compound & space group & theory & result \\
\hline
CaMg5Ta2O2N6 & Pc, #7 & GGA-PBEsol & maximum thickness-shear electromechanical coupling coefficient k² 60.5 %; max. clamped-film piezoelectric constant e31,f 7.08 C/m2; (e31,f²/ε)_max 91.9 GPa \\
RbKBa2Ti2Nb2O12 & Pm, #6 & r²SCAN & maximum thickness-shear electromechanical coupling coefficient k² 92.9 % \\